Task: estimate the r2SCAN+rVV10 result for TlYGeCl<sub>6</sub> in P312, no. 149.
Answer: heat of formation -1.76 eV atom⁻¹

Task: estimate the DFT-r2SCAN result for La<sub>2</sub>RhAu<sub>3</sub>Zn<sub>4</sub> in P-4m2, no. 115.
Answer: heat of formation -0.60 eV atom⁻¹

Q: What does DFT-r2SCAN give for Cs<sub>3</sub>PdPb<sub>4</sub> in Pmmn, no. 59?
A: The heat of formation is -0.33 eV atom⁻¹.

Task: estimate the r2SCAN+U result for SrNbV<sub>2</sub>O<sub>8</sub> in P-3m1, no. 164.
Answer: heat of formation -2.75 eV atom⁻¹